Calculated properties

| Crystal | Space group | System | Method | Remark | Surface energy per unit area [J m-2] |
|---|---|---|---|---|---|
| SrAg2Te2 | P-3m1, No. 164 | (11-20) surface, thickness t = 6.9 Å | vdW-DF-C09 | doubtful: it includes the strain energy of another functional's geometry | 0.57 |